{"formula": "Hf₄ZrN₄", "sg": "I4/m", "case": "Ti_Hf, 1 of 16 replaced", "xc": "HSE06", "density of states within about 0.4 eV of the Fermi energy [states/eV per atom]": 0.314}
{"formula": "MgPtIn₄", "sg": "I4/mcm", "case": "Co_Pt, 1 of 4 replaced", "xc": "r2SCAN+rVV10", "density of states within about 0.4 eV of the Fermi energy [states/eV per atom]": 0.444}